First-principles data

According to HSE06, the Se-for-N substitution at a threefold N bonded to three Ga, close to the interface between Si3N4 and the polar faces of GaN (Si3N4/GaN interface 2, nitrogen-polar (000-1) orientation of the GaN, 1.0 Å into the GaN) (remark: one site in one model; shallow levels aren't counted) has a stable charge with the Fermi level at the VBM of GaN of 2 e and a stable charge with the Fermi level at the CBM of GaN of 0.00 e.